At the ωB97X-D3(BJ) level, an intermediate of the gas-phase reaction CoCp2 + Si(OCH3)(OSiH3)3 → Co(CH3O)Cp + Si(OSiH3)3(cyclo[CHCHCHCHCH]) (doublet, with both the old and the new bonds; second reactant: a molecular model of a methoxy group; surface modeled: silica) shows a r(Si–C) for the bond made in the reaction of 1.93 angstrom and a bond order (Mayer) of the Si–C bond formed on going from reactants to products of 0.87.
At the HSE06 on r2SCAN geometries level, a Ga atom (bonded to 5 O; 3.45 Å from the defect) at interstitial H (charge +1; as a hydroxyl; nearest metals Ga at 2.4 Å, Ga at 2.5 Å, Zn at 2.5 Å, Ga at 2.6 Å and Ga at 3.4 Å) in amorphous GaZnO_x (Ga/Zn = 2/1) (remark: such values missed their lab check; a learned potential made the glass; includes a lasting rearrangement of the glass) shows a C_Q(⁷¹Ga) of 10.0 MHz.
According to HSE06 ΔSCF on r2SCAN+rVV10 geometries, a C atom (in C4H13N2OTi; bonded to 3 H and N; one of 4 alike) of the adsorbed product of the step O-Ti(NMe2)3* + H2O → O-Ti(NMe2)2(OH)* + HNMe2 (earlier: Ti(NMe2)4 binds at O-H and loses NMe2 as HNMe2) on amorphous InGaZnO4 surface with OH at an areal density of 6.9 nm⁻² (coverage 0.86 per nm²) (remark: its lab check passed, but had no case like this; one small patch, and a learned potential made the glass; the surface is metastable, as it has a lower form; the product may have lower forms) has a C 1s BE (vs. E_vac of the adsorbate-free surface, one-point calibration to experiment) of 290.55 eV.
According to RPBE//rev-vdW-DF2, the reaction BH2OC(CH3)(CHC(CH3)(O))* → acac* + BH2* on Ru(10-11) (acac: acetylacetonate) (remark: a lower, chelated state may have been missed) has a reaction barrier measured from the adsorbed reactant of 0.91 eV.
At the r2SCAN ΔSCF on HSE06 geometries level, an N atom (bonded to 4 Ga at 1.93 to 1.97 Å; 3.2 Å from the defect's centre; 5.9 Å into the GaN from the interface at the N face (000-1) of GaN) at an N vacancy (charge -1; 6.0 Å into the GaN from the interface at the N face (000-1) of GaN) in a stack of Si3N4/GaN stack with interfaces on the polar GaN faces (remark: atoms' shifts narrowly missed their lab check; one small model of the interface) shows a ΔBE(N 1s) vs. the interior average of defect-free GaN of -0.56 eV.
According to HSE06 ΔSCF on r2SCAN geometries, an O atom (of a hydroxyl; neighbours Ga at 1.87 Å (which has 4 O), Zn at 2.04 Å (4 O); H at 0.967 Å; 0.97 Å from the defect) at an O vacancy holding two H (charge +2; as one H on metal and a hydroxyl; the missing O was bonded to 2 Ga and 1 Zn; nearest metals Zn at 1.7 Å, Ga at 1.8 Å, Ga at 3.0 Å, Ga at 3.1 Å and Ga at 3.6 Å) in amorphous GaZnO_x (Ga/Zn = 1/1) (remark: a learned potential made the glass; includes a lasting rearrangement of the glass; without the cell's charged background, about 0.2 eV higher per unit of positive charge) has an O 1s core-level shift (CLS) from the mean O binding energy in the pristine film of 1.61 eV.
At the LAK ΔSCF on r2SCAN geometries level, a Ga atom (neighbours O at 1.83, 1.84, 1.85 and 1.88 Å; nearest metal Ga at 2.81 Å) in amorphous In-Ga oxide (In:Ga = 1:1) (defect-free, quenched sample 8) (remark: not checked against measurements; a learned potential made the glass) shows a Ga 2p core-level shift (CLS) from the mean Ga binding energy in the pristine film of -0.02 eV.
At the HSE06 (partly with r2SCAN force constants) + T-matrix and Boltzmann transport level, Mn on Sn's site in rutile SnO2 (P42/mnm) (neutral, 3 unpaired electrons, 1e20 defects/cm³) (remark: the same calculation in r2SCAN missed its lab check; leaves out scattering by the defect's spin or reorientation) shows a lattice thermal conductivity perpendicular to the c axis at room temperature of 36.2 W/m-K and a κph(300 K) along c of 52.0 W/m-K.
At the r2SCAN+rVV10 level, lithium and tantalum co-doped GaN, hexagonal BN-like polymorph with planarity enforced, 12.5% and 12.5% of cation sites respectively (stress-free, one quasi-random Ga36Li6Ta6N48 cell) shows an ECN of Ga of 3.7, a mean Ga bond length of 1.953 angstrom, an ECN of Ta of 4.2, a mean Ta bond length of 1.976 angstrom, an ECN of Li of 3.8 and a mean Li bond length of 2.060 angstrom.
At the hybrid DFT (HSE06) level, the F_O–Sc_Hf pair in ferroelectric orthorhombic HfO2 (charge +1, spin 1/2, on the O site with 3 Hf at a mean 2.10 Å, about C1 symmetry, nucleus: F with 1 Sc at 2.15 Å, 2 Hf at 2.24 to 2.26 Å and 1 O at 2.47 Å, part of the defect, 2.96 Å from the atom with the most spin) (remark: a lower, rearranged state exists; the electron may be partly the host's own) shows a Voronoi atomic spin population ρ of -0.001 electrons.
According to HSE06 ΔSCF on r2SCAN+rVV10 geometries, a C atom (in C2H6In; bonded to 3 H and In; C-In 2.14 Å) of the adsorbed product of the step O-H* + InMe3 → O-InMe2* + CH4 on amorphous Al2O3 surface with OH at an areal density of 7.2 nm⁻² (coverage 0.90 per nm²) (remark: not checked against measurements; one small patch, and a learned potential made the glass; the surface is metastable, as it has a lower form; the product may have lower forms) has a ΔBE(C 1s) vs. C bonded to 3 H and In in InMe3(g) of -0.52 eV.
According to DFT (r2SCAN), an O atom (bonded to 1 In and 2 Ga; 2.98 Å from the defect) at interstitial H (charge -1; as H on metal; nearest metals Ga at 1.7 Å, In at 1.9 Å, Ga at 2.8 Å, Ga at 3.0 Å and Ga at 3.0 Å) in amorphous InGaZnO_x (In/Ga/Zn molar ratio 2/3/1) (remark: not checked against measurements; a learned potential made the glass; usually not the lowest form at this charge; without the cell's charged background, about 0.2 eV higher per unit of positive charge; with the core hole its sign may differ) has an O 1s BE shift (initial state only) vs. mean O BE of the defect-free film of 0.00 eV and a ΔEB(O 1s, initial state) with respect to the same site in the defect-free cell of 0.10 eV.
According to rev-vdW-DF2//r2SCAN+rVV10, the etch step (*O)3SiF + HCl(g) → (*O)2SiClF + *OH (HCl breaking the Si-O back bond) on amorphous SiO2 with 4.1 F per nm² (at the Si that starts bonded to F at 1.56, O at 1.61, O at 1.62 and O at 1.64 Å, whose 1.64 Å bond breaks, 1.45 nm² cell) (remark: not checked against measurements; one patch of a glass that a learned potential made; one site of one small amorphous model; the surface is metastable, as it has a lower form) has a pre-reaction adsorption energy (negative = favorable) of -0.26 eV, an energy change on forming the product from the separated reactants of -0.69 eV and a net energy change from non-interacting reactants to product at the preferred site among those tested of -0.76 eV.
At the r2SCAN+rVV10 level, wz-Al0.75Sc0.25N with O impurities on 6.25% of anion lattice sites, compensated by vacancies on 2.08% of cation lattice sites ((0001) film at 0% biaxial strain, one quasi-random Al35Sc12N45O3 cell, lowest unconstrained path found for polarization reversal in 48 formula units) shows a VTS per cation of 22.64 Å³, a ratio of lattice constants c/a at the transition state of 1.564 and a theoretical bandgap (at the transition state) of 3.6 eV.
At the hybrid DFT (HSE06) level, the point defect Hg_In in bixbyite In2O3 (Ia-3) (charge 0, spin 1/2, on the In site with 6 O at a mean 2.19 Å, about C2 symmetry, nucleus: Hg with 4 O at 2.13 to 2.25 Å, part of the defect, 2.13 Å from the atom with the most spin) (remark: the isotropic part lacks core polarization) shows an isotropic hyperfine constant a_iso of mercury-199 of -2529 MHz and an anisotropic ¹⁹⁹Hg hyperfine constant b (A∥ = a + 2b) of -131 MHz.
According to ωB97M-V//r2SCAN+rVV10, the reaction Mg(CNCH3)* + CNCH3(g) → Mg(CNCH3)2* at a top Mg atom (originally bonded to 5 Cl) on MgCl2(10-14) (1.56 nm² cell) (remark: not checked against measurements; a state may be metastable) has a reaction energy of the ligand uptake step of -0.52 eV.
According to hybrid DFT (HSE06), the point defect Hg_Ge in rutile GeO2 (charge +1, spin 1/2, about D2h symmetry, nucleus: Hg with 6 O at 2.00 to 2.08 Å, part of the defect and with the most spin) has a Voronoi atomic spin population ρ of 0.234 electrons, an integrated s spin density inside the atomic PAW sphere of -0.015 electrons, an atomic p spin population ρp (PAW sphere) of -0.020 electrons and an integrated d spin density inside the atomic PAW sphere of 0.256 electrons.
At the harmonic transition-state theory on r2SCAN+rVV10//rev-vdW-DF2 level, Cp ligand loss, Al(CH3CH(CH2)CH3)2(C5H5)(ads) → Al(CH3CH(CH2)CH3)2(ads) + C5H5(ads), on the Al-terminated Ni2Al3(10-11) surface (remark: the same calculation in rev-vdW-DF2 missed its lab check on barriers) shows a log10(k_rev/s⁻¹) at 300 °C, per site at unit coverages of 3.8 and a log10 of the reactive uptake coefficient per gas-surface collision at T = 300 °C of 0.0.
According to r2SCAN+rVV10, ZrO2 (polar orthorhombic Pca2₁) doped with Tm on 6.25% of the cation sublattice and charge-balanced by vacancies on 1.56% of O sites (stress-free, one quasi-random Zr30Tm2O63 cell, uniform polarization reversal with oxygen crossing the cation planes, through Pbcm) has a mean anion shift relative to the cation sublattice of 0.717 angstrom and an anion effective charge Z_eff averaged over its displacement of -2.01 e.
According to optB88-vdW//rev-vdW-DF2, the reaction Al(C2H5)(acac)* → Al(C2H5)* + acac* on Al/Cu-terminated η2-CuAl(001) (axes b < c < a) (acac: acetylacetonate) (remark: this method puts whole depositions too far uphill) has a surface reaction energy ΔE, each adsorbate in its own cell of 1.21 eV.
At the hybrid DFT (HSE06) level, an O vacancy with added H near the interface of monoclinic HfO2(001) on amorphous SiO2 (0.8 Å into the monoclinic HfO2 from interface 2) (remark: one site in one model; the passivant doesn't stay bonded at the defect; includes a wider rearrangement of the stack; its depth differs with its charge; this method missed its lab check) shows a trap energy above the monoclinic HfO2 valence band, +3/+1 transition of 3.01 eV.
According to DFT (r2SCAN), Cl at the Σ3 (111)[1-10] symmetric tilt grain boundary in bcc W (one solute atom per 0.70 nm²) (remark: this method missed its lab check) has a minimum segregation energy over all sites, relative to a substitutional site in bulk W (negative if bound) of -2.49 eV.
At the DFT (r2SCAN) level, an H atom in an interstitial position near the boundary between orthorhombic HfO2(100) and amorphous Al2O3 (3.5 Å into the amorphous Al2O3 from interface 1, bonded to 1 O at charge +1, bonded to 2 Al at charge -1) (remark: one site in one model; shallow levels aren't counted; its depth differs with its charge) shows a favored charge state at EF = EV of orthorhombic HfO2 of 1 e and a stable charge q for EF at the CBM of orthorhombic HfO2 of -1 e.
At the rev-vdW-DF2 level, the band of the bend of SiH bonded to Ge and two Si (2 modes per cell) at the reacting site after the step GeH4(g) → GeH3* + H* (at two bonded surface atoms (bare Ge and bare Ge)) on otherwise H-covered Si(110) (1.3 nm² cell) (remark: the product may have lower forms) shows an intensity-weighted mean harmonic frequency of 606 cm⁻¹.
At the rev-vdW-DF2 on r2SCAN+rVV10 geometries level, the reaction As-As + HF → As-F + H-As of one molecule with one As-As bond in As2Se3 (amorphous) (at one 2.46 Å bond picked as typical, with the attacked As bonded to 2 Se and 1 As, and the leaving As to 2 Se and 1 As at angles of 88° and 105° to the bond) (remark: the same calculation in r2SCAN+rVV10 missed its lab check on reaction energies; a learned potential made the glass) shows a reaction energy relative to the gas-phase molecule and the pristine glass (negative = exothermic) of 0.39 eV.
At the DFT (PBEsol) level, the Mg-for-Al substitution at the Σ11 (113) symmetric [1-10] tilt GB in Al3Sc (L1_2) (one solute atom per 1.11 nm²) (remark: not checked against measurements) shows a Rice-Wang change in cleavage work per impurity atom (negative when embrittling), impurity at its minimum-energy site on either cleaved surface of -0.52 eV.
According to r2SCAN on HSE06 geometries, the Hf_Zr–Ta_Zr pair in m-ZrO2 (charge 0, spin 1/2, about C1 symmetry, nucleus: O with 3 Zr at 2.17 to 2.25 Å and 1 Ta at 2.23 Å, 2.23 Å from the atom with the most spin) (remark: in a test radical the isotropic part was over 25% off the all-electron value) has a Fermi contact hyperfine coupling a_iso of ¹⁷O of 0.27 MHz and an anisotropic ¹⁷O hyperfine coupling constant b (A∥ = a + 2b) of -1.52 MHz.
At the transition-state theory with Eckart tunneling on r2SCAN-D4//ωB97X-D3(BJ) level, the abstraction ScCl3(g) + GeH3(g) → ScCl2(g) + GeH3Cl(g) (remark: not checked against measurements; in ωB97M-V at 300 °C it's limited by the products' separation, so only an upper bound; overstated, as the saddle lies below the reactants) shows a base-10 logarithm of the limiting high-pressure rate constant k∞ in cm³ molecule⁻¹ s⁻¹ at 100 °C of -25.2, a base-10 logarithm of the limiting high-pressure rate constant k∞ in cm³ molecule⁻¹ s⁻¹ at 200 °C of -22.0, a base-10 logarithm of the limiting high-pressure rate constant k∞ in cm³ molecule⁻¹ s⁻¹ at 300 °C of -19.8 and a base-10 logarithm of the limiting high-pressure rate constant k∞ in cm³ molecule⁻¹ s⁻¹ at 400 °C of -18.3.
At the LC-ωPBE-D3(BJ)/SMD//B3LYP-D4 with no outer waters and a literature proton hydration energy level, the aqueous equilibrium [Cd(C2O4)(H2O)4] ⇌ [Cd(C2O4)(OH)(H2O)2]⁻ + H2O + H⁺ (ligand, in any protonation state: oxalate) (remark: the same calculation in ωB97M-V/SMD missed its lab check; the method's mean absolute error on like measurements is 4.1 log units) shows an acid dissociation constant (pKa) at 25 °C of 11.3.
According to LAK on r2SCAN geometries, an O atom (bonded to 3 In and 1 Ga; 2.55 Å from the defect) at interstitial H (charge +1; as a hydroxyl; nearest metals In at 2.5 Å, In at 2.5 Å, In at 2.8 Å, In at 3.0 Å and In at 3.1 Å) in amorphous In-Ga oxide (In:Ga = 2:1) (remark: such values missed their lab check; a learned potential made the glass) has a ¹⁷O quadrupole coupling constant (C_Q) of 3.08 MHz.
At the rev-vdW-DF2 level, the reaction Mo(C6H6)2* → Mo(cyclo[CCHCHCHCHCH])(C6H6)* + H* on Mo(321) precovered with 1.2 C6H6 per nm² (1.67 nm² cell) (remark: DFT didn't follow the whole path) shows a C-H bond length in the transition state (breaking bond) of 1.50 angstrom, a modulus of the imaginary harmonic frequency of the transition structure on a rigid slab of 975 cm⁻¹, a Q_ads^TS (Bader, net) of -2.48 e and a zero-point energy contribution to the forward activation barrier of -0.16 eV.
At the DFT (r2SCAN) level, (10-10) cleavage through a layer of substitutional Re on Ta sites in TaN (P-6m2) (WC-type structure, 2.95 Re per nm² or 1 per 4 primitive cells of the plane, neutral cell, cut between atomic planes 1.70 Å apart, with N outermost on one side and Ta on the other) (remark: r2SCAN probably overstates the clean faces' magnetism) shows a cleavage stress σ at an opening of 0.25 Å (unrelaxed) of 44.0 GPa, a cleavage stress σ at an opening of 0.45 Å (unrelaxed) of 51.1 GPa, a cleavage stress σ at an opening of 0.56 Å (unrelaxed) of 52.4 GPa, a cleavage stress σ at an opening of 0.65 Å (unrelaxed) of 51.2 GPa, a cleavage stress σ at an opening of 0.9 Å (unrelaxed) of 39.8 GPa and a cleavage stress σ at an opening of 1.4 Å (unrelaxed) of 12.1 GPa.